DFT results

* SrS3 (space group Aea2), (100) surface, 13.5 Å film: LDA computed electronic band gap 1.01 eV
* Pt-Ag compound PtAg (space group Pmmn, no. 59), (010) slab, 11.8-Å-thick slab: PBEsol (remark: doubtful: the cells may differ in a second way, such as a distortion that only some of them made, so their differences needn't come from the stated change) WF 5.16 eV